Computed values

r2SCAN+rVV10 run on tetragonal PdCdCl4 (P-421m) finished: magnetic moment = 0.00 Bohr magnetons per atom
r²SCAN run on Cu2ZnPdO4 (C2/c) finished: average volume per atom = 11.4 Å³ per atom
r2SCAN+rVV10 run on rhombohedral Tl3Ag3P2 (R-3m) finished: enthalpy of formation = 0.09 eV per atom
r²SCAN run on hexagonal Sm4Ra3O9 (P-6) finished: enthalpy of formation = -3.18 eV per atom
PBE run on ZrFe4Co6Cu (P4/mmm) finished: average volume per atom = 12.2 Å³ per atom
r²SCAN run on trigonal Ni2Li13N5 (P-3m1) finished: enthalpy of formation = -0.43 eV per atom
DD-r2SCANH with spin-orbit coupling run on Sr2MgPoO6 (R3) finished: computed electronic band gap = 4.42 eV
r²SCAN run on monoclinic PtIr2Ca2Si (C2/m) finished: crystallographic density D_x = 10.94 g/cm3, E_hull (compound itself excluded from the hull) = 54 meV atom⁻¹, N(E_F) = 0.42 per eV per atom
r²SCAN run on tetragonal Al4CoSc2Si2 (I4/mmm) finished: G = 74 GPa, Young's modulus = 181 GPa
r²SCAN run on hexagonal AlGaSiO4 (P63) finished: magnetic moment = 0.00 Bohr magnetons per atom
r2SCAN+rVV10 run on monoclinic YRb3Br6 (P21/c) finished: crystallographic density D_x = 3.62 g/cm3, E_hull (compound itself excluded from the hull) = 20 meV atom⁻¹, cohesive energy E_c = 3.66 eV per atom
PBE run on triclinic Ta2TiHfO6 (P-1) finished: crystallographic density D_x = 8.26 g/cm3, E_hull (compound itself excluded from the hull) = 85 meV atom⁻¹, cohesive energy E_c = 7.36 eV per atom, N(E_F) = 0.27 per eV per atom
r2SCAN+rVV10 run on monoclinic MoTaTe4 (Pm) finished: average volume per atom = 26.1 Å³ per atom
r²SCAN run on hexagonal Al3VZr2Hf (P-6m2), NM calculation finished: enthalpy of formation = -0.29 eV per atom
r²SCAN run on triclinic Mg2Li7F11 (P1) finished: crystallographic density D_x = 2.76 g/cm3, E_hull (compound itself excluded from the hull) = 38 meV atom⁻¹, cohesive energy E_c = 4.54 eV per atom
r2SCAN+rVV10 run on rhombohedral ZrBaCl6 (R-3) finished: average volume per atom = 29.7 Å³ per atom